DFT results

| Crystal | Symmetry | Theory | Result |
|---|---|---|---|
| ordered Ga0.5In0.5Sb | Cm, No. 8 | DFT (PBEsol) | D(E) averaged from about 0.4 eV below to about 0.4 eV above E_F 0.409 states/eV per atom |
| ordered Pd3PtGe0.5Si3.5 | Pm, No. 6 | DFT (PBEsol) | D(E) averaged from about 0.4 eV below to about 0.4 eV above E_F 0.287 states/eV per atom; excess enthalpy over a mechanical mixture of Pm Pt8GeSi7 and Pm Pd8GeSi7 -8.758 meV/atom |